| formula | space group | system | method | result |
|---|---|---|---|---|
| Zn2SiS2 | Imm2 | - | DFT (r2SCAN) | shear modulus 40 GPa; Young's modulus E 104 GPa |
| CsTi2SbO6 | P-3 | (0001) surface | DFT (r2SCAN) | valence band maximum below the vacuum level 2.70 eV |
| MgCuAs | P4/nmm | - | DFT (r2SCAN) | formation energy per atom -0.43 eV/atom |
| Cu14Zn9Si3 | R3m | - | r2SCAN, from the optical spectrum | Drude plasma frequency 4.23 eV |
| Ag2HgSnSe2S2 | C2 | - | r2SCAN+rVV10 | volumetric mass density 6.11 g/cm3; formation energy with respect to competing phases 29 meV/atom; cohesion energy 3.04 eV/atom |
| W3Mo | Pm-3n | (321) face | DFT (r2SCAN) | work function Φ 4.31 eV |
| Fe3Ge2O8 | C2/m | - | r2SCAN+U | shear modulus 48 GPa; Young's modulus E 122 GPa |
| CaCeCu2O4 | C2/m | - | r2SCAN+U | volumetric mass density 4.83 g/cm3; formation energy with respect to competing phases 28 meV/atom |